Relaxed structures from a DFT study of Ni on In's site at the P core of the 90° Shockley partial in InP (F-43m)

They can include metastable forms and reference structures, such as a clean host or a free molecule. Learned potentials proposed many of the starting structures, and made any amorphous part.

The defect in the dipole's cell (In287NiP288, charge -2, net moment 1 μB), relaxed in r2SCAN:
576
Lattice="20.4103 -20.5032 0.021 22.9027 20.5032 -0.0398 0 0 16.707" pbc="T T T"
P 11.414 -10.683 0.024
P 21.138 -7.265 0.001
P 28.305 -7.264 -0.003
In 8.949 -6.373 0.016
In 23.55 -6.397 -0.001
In 30.703 -6.406 0.022
P 30.776 -3.856 0.014
P 37.672 -3.915 0.007
P 8.848 -3.816 0.014
In 3.957 -2.983 0.006
In 18.934 -2.987 -0.005
In 26.111 -2.954 -0.005
In 1.096 0.423 0.004
In 8.182 0.403 0.034
P 36.861 2.94 0.017
P 22.078 2.988 -0.014
In 39.265 3.842 -0.023
In 17.38 3.903 -0.008
In 24.502 3.857 -0.012
P 17.44 6.447 0.002
P 24.604 6.416 -0.008
In 34.297 7.226 0.009
In 19.834 7.283 -0.007
In 27.031 7.253 0.002
P 12.644 9.793 -0.017
P 19.838 9.834 0.001
P 27.054 9.819 -0.007
In 15.036 10.64 0.029
In 22.235 10.693 -0.011
In 29.478 10.67 0.008
P 29.439 13.238 -0.016
P 22.176 13.251 -0.016
In 17.375 14.044 -0.002
In 24.582 14.101 -0.022
In 19.617 17.5 -0.029
P 3.525 -0.444 0.067
P 31.894 6.296 0.055
P 14.994 13.184 0.086
In 14.55 0.593 0.194
In 31.931 3.678 0.216
In 33.148 -2.952 0.307
P 33.726 -0.482 1.056
In 12.058 0.593 1.459
P 35.901 -0.591 1.749
P 12.753 -3.722 1.926
In 12.67 -6.303 2.029
P 30.329 -0.489 2.031
In 25.412 0.433 1.991
In 40.824 0.442 2.045
P 11.426 3.037 2.01
In 6.752 3.895 2.03
In 13.788 3.943 2.044
In 9.063 7.284 2.027
In 23.212 17.51 2.049
P 22.827 20.056 2.047
P 17.617 -17.509 2.091
In 20.023 -16.653 2.095
P 19.909 -14.097 2.093
P 27.081 -14.062 2.064
In 15.006 -13.29 2.1
In 22.314 -13.243 2.09
P 15.032 -10.7 2.093
P 22.286 -10.685 2.086
P 29.447 -10.679 2.073
In 31.855 -9.887 2.085
In 10.214 -9.776 2.116
In 17.455 -9.832 2.094
In 24.686 -9.817 2.086
P 31.837 -7.355 2.089
P 17.516 -7.262 2.098
P 24.727 -7.265 2.083
P 10.23 -7.183 2.102
In 19.944 -6.406 2.09
In 27.13 -6.407 2.081
P 27.245 -3.858 2.07
P 5.218 -3.821 2.106
P 20.102 -3.845 2.095
In 36.46 -3.093 2.091
In 22.532 -2.968 2.078
In 7.641 -2.919 2.14
In 15.282 -2.93 2.056
In 29.629 -2.947 2.089
P 15.911 -0.442 2.115
P 22.958 -0.429 2.056
In 4.776 0.427 2.131
In 18.286 0.425 2.105
P 4.389 2.975 2.07
P 18.51 2.983 2.08
P 25.721 2.986 2.059
In 35.418 3.651 2.094
In 28.192 3.801 2.07
In 20.906 3.852 2.08
P 35.5 6.28 2.072
P 21.007 6.41 2.083
P 28.252 6.379 2.079
P 13.84 6.477 2.078
In 30.697 7.21 2.133
In 16.244 7.271 2.091
In 23.411 7.275 2.082
P 16.239 9.815 2.113
P 23.436 9.837 2.08
P 30.708 9.803 2.095
In 18.63 10.669 2.09
In 25.849 10.691 2.08
P 18.575 13.219 2.091
P 25.808 13.255 2.071
In 20.96 14.09 2.074
In 28.226 14.119 2.076
P 20.825 16.644 2.058
In 34.208 -6.5 2.214
P 7.232 -0.379 2.252
P 33.047 2.554 2.267
P 34.128 -3.975 2.392
Ni 32.365 0.338 2.622
P 12.321 -0.42 3.852
In 28.928 0.393 3.962
In 37.024 0.419 3.964
P 30.657 -4.038 4.143
In 26.109 -2.977 4.15
In 11.644 -2.887 4.086
P 26.499 -0.442 4.111
P 39.536 -0.432 4.059
P 14.925 2.973 4.117
P 36.835 2.967 4.138
P 7.875 3.103 4.14
In 24.52 3.848 4.149
In 39.262 3.825 4.129
In 10.266 3.939 4.109
P 10.256 6.481 4.117
P 24.429 16.646 4.142
In 19.611 17.536 4.129
P 21.224 -17.52 4.181
In 23.623 -16.662 4.183
P 16.271 -14.112 4.18
P 23.506 -14.107 4.178
In 18.687 -13.253 4.178
In 25.901 -13.248 4.17
P 11.419 -10.695 4.194
P 18.675 -10.691 4.176
P 25.857 -10.696 4.172
In 28.254 -9.858 4.166
In 13.828 -9.779 4.17
In 21.088 -9.832 4.174
P 21.143 -7.273 4.172
P 28.258 -7.32 4.17
P 13.859 -7.189 4.15
In 30.668 -6.548 4.181
In 16.31 -6.369 4.181
In 23.55 -6.4 4.167
In 9.028 -6.244 4.193
P 37.676 -3.888 4.184
P 16.433 -3.804 4.188
P 23.697 -3.846 4.163
P 9.063 -3.634 4.198
In 3.931 -2.994 4.184
In 18.904 -2.966 4.176
P 3.53 -0.45 4.175
P 19.37 -0.434 4.233
In 1.121 0.43 4.152
In 14.719 0.4 4.191
In 21.806 0.433 4.174
P 29.374 2.931 4.175
P 22.094 2.987 4.162
In 17.314 3.833 4.16
P 31.89 6.279 4.223
P 17.407 6.393 4.177
P 24.621 6.415 4.162
In 34.297 7.209 4.153
In 12.652 7.295 4.165
In 19.804 7.251 4.17
In 27.047 7.267 4.161
P 12.638 9.832 4.17
P 19.824 9.807 4.174
P 27.081 9.842 4.163
In 15.042 10.636 4.207
In 22.221 10.677 4.168
In 29.508 10.718 4.172
P 22.167 13.235 4.162
P 29.508 13.305 4.158
In 17.375 14.065 4.178
In 24.57 14.09 4.156
In 31.909 3.646 4.255
P 15.009 13.173 4.256
In 32.907 -2.957 4.429
In 8.356 0.584 4.381
P 32.251 -0.455 4.845
In 10.843 0.586 5.649
P 30.236 -0.614 5.916
P 36.125 -0.494 6.143
In 40.794 0.429 6.144
In 29.615 -3.088 6.216
In 25.401 0.449 6.223
P 11.432 3.036 6.173
P 25.704 2.999 6.248
In 20.897 3.839 6.246
In 28.156 3.836 6.224
In 13.822 3.859 6.22
P 13.834 6.416 6.235
P 35.552 6.389 6.25
In 9.066 7.281 6.218
In 23.41 7.262 6.248
In 25.847 10.675 6.25
P 25.799 13.238 6.242
In 20.959 14.098 6.245
In 28.215 14.097 6.239
P 20.818 16.656 6.22
In 23.206 17.522 6.226
P 22.835 20.072 6.195
P 17.593 -17.518 6.261
In 20.007 -16.666 6.267
P 19.9 -14.106 6.269
P 27.081 -14.066 6.272
In 22.307 -13.252 6.267
In 15.059 -13.234 6.266
P 15.051 -10.662 6.255
P 22.278 -10.692 6.265
P 29.45 -10.677 6.257
In 31.852 -9.861 6.283
In 10.216 -9.78 6.277
In 17.475 -9.819 6.262
In 24.678 -9.824 6.256
P 17.531 -7.257 6.255
P 24.714 -7.272 6.259
P 31.839 -7.326 6.292
P 10.23 -7.187 6.277
In 34.217 -6.47 6.348
In 19.956 -6.404 6.258
In 27.118 -6.432 6.257
In 12.669 -6.305 6.262
P 5.197 -3.851 6.263
P 27.214 -3.884 6.252
P 20.112 -3.848 6.252
P 12.741 -3.719 6.268
In 22.541 -2.974 6.251
In 36.481 -3.034 6.264
In 7.608 -2.926 6.263
In 15.249 -2.914 6.298
P 6.987 -0.436 6.315
P 22.978 -0.438 6.254
In 4.616 0.42 6.298
In 18.128 0.432 6.305
P 4.38 2.98 6.258
P 18.487 2.979 6.253
In 35.622 3.816 6.271
In 6.753 3.886 6.256
P 21.002 6.401 6.256
P 28.241 6.403 6.258
In 30.685 7.225 6.277
In 16.228 7.254 6.266
P 16.235 9.803 6.291
P 23.432 9.825 6.254
P 30.706 9.814 6.263
In 18.628 10.657 6.26
P 18.58 13.207 6.257
P 34.146 -3.929 6.435
P 15.664 -0.376 6.415
P 33.218 2.913 6.422
In 33.77 0.387 6.719
P 10.573 -0.437 8.027
In 29.179 0.418 8.135
In 37.339 0.408 8.174
In 25.892 -13.201 8.345
P 25.872 -10.653 8.347
In 28.277 -9.813 8.342
P 28.303 -7.262 8.35
P 13.894 -7.233 8.327
In 16.335 -6.398 8.348
In 23.552 -6.395 8.348
P 37.675 -3.925 8.342
P 16.488 -3.843 8.343
P 23.705 -3.836 8.344
In 18.936 -2.985 8.346
In 26.119 -2.953 8.329
In 11.268 -2.907 8.258
P 19.376 -0.451 8.34
P 39.733 -0.452 8.286
P 26.665 -0.43 8.255
In 21.787 0.438 8.321
P 7.932 2.98 8.322
P 22.08 2.989 8.339
P 29.401 2.968 8.306
P 15.004 3.108 8.332
In 39.282 3.848 8.326
In 10.293 3.894 8.273
In 17.38 3.904 8.346
In 24.504 3.857 8.333
P 10.254 6.441 8.298
P 24.606 6.416 8.344
In 34.307 7.237 8.341
In 12.655 7.255 8.322
In 19.834 7.285 8.346
In 27.033 7.254 8.347
P 12.644 9.795 8.334
P 27.055 9.82 8.345
In 22.235 10.693 8.342
P 29.44 13.236 8.336
P 22.175 13.251 8.335
In 17.377 14.035 8.343
In 24.581 14.101 8.331
P 24.445 16.658 8.314
In 19.619 17.496 8.318
P 21.213 -17.523 8.358
In 23.609 -16.661 8.361
P 16.277 -14.092 8.361
P 23.508 -14.101 8.356
In 18.695 -13.241 8.36
P 11.416 -10.675 8.374
P 18.675 -10.678 8.357
In 13.84 -9.806 8.351
In 21.089 -9.823 8.353
P 21.14 -7.262 8.353
In 8.95 -6.374 8.368
In 30.702 -6.416 8.37
P 30.779 -3.858 8.356
P 8.848 -3.816 8.367
In 3.955 -2.984 8.359
P 3.524 -0.445 8.42
In 1.095 0.423 8.356
In 8.182 0.403 8.387
P 36.874 2.941 8.351
In 31.883 3.762 8.447
P 31.886 6.349 8.387
P 17.44 6.449 8.355
P 19.837 9.836 8.352
In 15.033 10.649 8.375
In 29.479 10.667 8.353
P 14.987 13.197 8.421
In 14.551 0.594 8.548
In 33.183 -3.068 8.627
P 33.926 -0.604 9.229
In 12.059 0.594 9.812
P 35.992 -0.626 10.102
P 12.754 -3.721 10.28
P 30.049 -0.489 10.347
In 25.41 0.441 10.335
P 17.619 -17.508 10.446
In 20.027 -16.653 10.45
P 19.909 -14.096 10.446
P 27.081 -14.062 10.418
In 22.315 -13.243 10.443
P 15.034 -10.69 10.447
P 22.285 -10.685 10.44
P 29.446 -10.68 10.427
In 31.856 -9.891 10.438
In 17.46 -9.828 10.447
In 24.685 -9.819 10.439
P 31.84 -7.357 10.442
P 24.722 -7.265 10.436
In 19.946 -6.404 10.443
In 27.124 -6.414 10.434
In 12.671 -6.301 10.382
P 27.231 -3.859 10.424
P 20.104 -3.843 10.447
In 22.534 -2.967 10.427
In 29.632 -3.028 10.443
In 15.283 -2.928 10.409
P 22.959 -0.427 10.408
In 40.83 0.444 10.399
P 4.389 2.974 10.424
P 11.426 3.038 10.363
P 18.512 2.984 10.433
P 25.719 2.991 10.413
In 35.533 3.707 10.438
In 28.183 3.81 10.421
In 6.752 3.894 10.383
In 13.788 3.944 10.397
In 20.909 3.852 10.434
P 35.505 6.312 10.424
P 21.008 6.411 10.436
P 28.248 6.384 10.433
P 13.839 6.478 10.431
In 9.063 7.283 10.38
In 16.242 7.275 10.442
In 23.413 7.274 10.436
P 23.436 9.836 10.434
P 30.707 9.812 10.448
In 18.629 10.667 10.443
In 25.851 10.689 10.434
P 18.573 13.218 10.443
P 25.808 13.254 10.424
In 20.959 14.088 10.427
In 28.227 14.116 10.429
P 20.823 16.643 10.41
In 23.211 17.508 10.402
P 22.83 20.055 10.403
In 15.023 -13.274 10.452
In 10.216 -9.772 10.469
P 17.518 -7.259 10.451
P 10.231 -7.181 10.455
P 5.217 -3.824 10.459
In 36.502 -3.136 10.452
In 7.64 -2.92 10.494
P 15.914 -0.441 10.468
In 4.774 0.426 10.485
In 18.29 0.425 10.457
In 30.685 7.225 10.482
P 16.235 9.821 10.461
In 34.221 -6.527 10.57
P 7.231 -0.38 10.605
P 33.03 2.878 10.604
P 34.154 -3.996 10.755
In 32.363 0.397 11.002
P 12.322 -0.42 12.206
In 11.644 -2.887 12.44
P 39.547 -0.438 12.418
In 28.847 0.421 12.397
In 37.05 0.416 12.364
P 21.224 -17.521 12.537
In 23.623 -16.664 12.537
P 16.271 -14.11 12.536
P 23.504 -14.108 12.532
In 18.689 -13.253 12.533
In 25.899 -13.251 12.524
P 11.42 -10.686 12.549
P 18.675 -10.69 12.53
P 25.853 -10.699 12.525
In 28.251 -9.866 12.52
In 13.831 -9.774 12.527
In 21.088 -9.833 12.528
P 21.141 -7.274 12.526
P 28.249 -7.327 12.525
P 13.86 -7.186 12.504
In 30.662 -6.58 12.538
In 16.311 -6.367 12.535
In 23.547 -6.401 12.523
In 9.028 -6.244 12.547
P 30.642 -4.062 12.517
P 16.434 -3.802 12.541
P 23.691 -3.846 12.517
In 3.93 -2.996 12.537
In 18.905 -2.965 12.529
In 26.101 -2.983 12.512
P 3.529 -0.451 12.529
P 26.454 -0.438 12.483
In 1.121 0.429 12.51
In 14.72 0.4 12.544
In 21.811 0.434 12.53
P 29.364 2.944 12.538
P 14.925 2.973 12.47
P 22.096 2.987 12.517
P 36.84 2.965 12.51
P 7.874 3.102 12.494
In 17.314 3.834 12.512
In 24.522 3.847 12.511
In 39.274 3.829 12.488
In 10.266 3.938 12.462
P 17.406 6.395 12.528
P 24.623 6.414 12.518
P 10.255 6.48 12.47
In 34.309 7.223 12.524
In 12.652 7.292 12.519
In 19.804 7.252 12.523
In 27.049 7.264 12.525
P 12.637 9.83 12.524
P 19.823 9.809 12.528
P 27.082 9.839 12.519
In 22.22 10.676 12.522
In 29.507 10.715 12.533
P 22.166 13.234 12.515
P 29.508 13.303 12.513
In 17.381 14.051 12.54
In 24.57 14.09 12.51
P 24.428 16.646 12.496
In 19.621 17.528 12.489
P 37.688 -3.901 12.559
P 9.063 -3.635 12.551
P 19.373 -0.433 12.586
P 31.88 6.341 12.597
In 15.044 10.629 12.564
P 15.012 13.165 12.621
In 8.356 0.583 12.734
In 31.865 3.754 12.704
In 32.931 -3.11 12.847
P 32.265 -0.628 13.485
In 10.844 0.586 14.002
P 30.188 -0.626 14.308
P 36.085 -0.504 14.507
In 40.791 0.428 14.513
P 11.431 3.035 14.526
P 17.592 -17.519 14.621
In 20.007 -16.667 14.622
P 19.898 -14.107 14.624
P 27.081 -14.068 14.626
In 22.306 -13.254 14.621
In 15.058 -13.235 14.626
P 15.049 -10.663 14.611
P 22.276 -10.694 14.62
P 29.449 -10.68 14.611
In 31.852 -9.867 14.639
In 10.216 -9.78 14.639
In 17.474 -9.82 14.617
In 24.675 -9.828 14.611
P 17.529 -7.258 14.609
P 24.708 -7.276 14.614
P 10.229 -7.188 14.632
In 19.954 -6.405 14.614
In 27.112 -6.441 14.617
In 12.669 -6.306 14.617
P 5.197 -3.851 14.616
P 27.193 -3.892 14.613
P 20.109 -3.849 14.606
P 12.741 -3.719 14.622
In 29.593 -3.118 14.599
In 22.537 -2.975 14.61
In 36.482 -3.041 14.633
In 7.608 -2.926 14.617
P 22.973 -0.439 14.616
In 25.394 0.45 14.619
P 4.38 2.979 14.611
P 18.487 2.979 14.605
P 25.705 2.998 14.61
In 20.897 3.838 14.6
In 28.161 3.826 14.624
In 35.619 3.817 14.649
In 6.754 3.885 14.61
In 13.822 3.858 14.573
P 13.834 6.415 14.589
P 21.001 6.401 14.609
P 28.242 6.395 14.621
P 35.549 6.389 14.615
In 9.065 7.278 14.572
In 16.229 7.251 14.62
In 23.409 7.262 14.604
P 16.236 9.799 14.648
P 23.432 9.825 14.607
P 30.704 9.815 14.629
In 18.628 10.655 14.618
In 25.846 10.675 14.605
P 18.581 13.206 14.621
P 25.799 13.237 14.596
In 20.96 14.096 14.602
In 28.215 14.097 14.594
P 20.821 16.655 14.582
In 23.209 17.521 14.582
P 22.832 20.071 14.552
P 31.839 -7.332 14.652
In 34.223 -6.494 14.727
In 15.25 -2.914 14.652
P 6.987 -0.437 14.668
In 4.617 0.42 14.651
In 18.128 0.432 14.658
In 30.682 7.227 14.684
P 15.664 -0.376 14.768
P 33.208 2.919 14.797
P 34.162 -3.958 14.869
In 33.798 0.432 15.282
P 10.573 -0.438 16.381
In 11.268 -2.907 16.612
P 39.709 -0.451 16.644
P 26.682 -0.439 16.628
In 29.227 0.38 16.645
In 37.305 0.402 16.55
In 10.293 3.893 16.626
P 21.213 -17.523 16.712
In 23.609 -16.661 16.715
P 16.274 -14.097 16.717
P 23.508 -14.101 16.71
In 18.69 -13.244 16.715
In 25.892 -13.201 16.698
P 18.672 -10.681 16.711
P 25.872 -10.653 16.701
In 13.837 -9.811 16.708
In 21.087 -9.825 16.708
In 28.277 -9.813 16.696
P 13.892 -7.237 16.681
In 16.333 -6.4 16.703
P 16.486 -3.845 16.697
P 23.699 -3.839 16.7
P 19.371 -0.452 16.695
In 21.781 0.437 16.681
P 29.421 2.943 16.677
P 7.932 2.979 16.675
P 15.003 3.107 16.686
P 10.253 6.44 16.652
In 12.655 7.253 16.677
P 24.447 16.659 16.669
